Q: What does r2SCAN+rVV10 give for orthorhombic TaAu<sub>2</sub> (space group Cmcm, no. 63)?
A: The average volume per atom is 17 Å3/atom.

Task: estimate the r2SCAN+U result for monoclinic Ag<sub>2</sub>Ni<sub>3</sub>Mn<sub>3</sub>FePd(PO<sub>4</sub>)<sub>6</sub> (space group C2, no. 5).
Answer: shear modulus G 47.7 GPa and elastic modulus 127 GPa

Q: What does r2SCAN+rVV10 give for orthorhombic Cd<sub>4</sub>In<sub>2</sub>SiAs<sub>6</sub> (space group P2<sub>1</sub>2<sub>1</sub>2<sub>1</sub>, no. 19) (no spin)?
A: The average volume per atom is 25 Å3/atom.

Q: What does r2SCAN+rVV10 give for LuSi3O (space group P-3m1)?
A: The density is 5.19 g/cm3, the decomposition energy (negative if stable) is 18 meV/atom and the cohesive energy is 5.78 eV per atom.